HISS predicts that interstitial O near the interface of SiO2 on the polar faces of 4H-SiC (0.3 Å into the 4H-SiC from interface 1, the Si face, (0001), of 4H-SiC against SiO2, bonded to 1 C + 1 Si at charge 0, bonded to 2 Si at charge -2) (remark: one site in one model; one charge is only metastable; its rebonding leaves an atom further out short of a bond; the same calculation in HSE06 missed its lab check) has a transition level above valence band of 4H-SiC (0/-1) of 3.85 eV.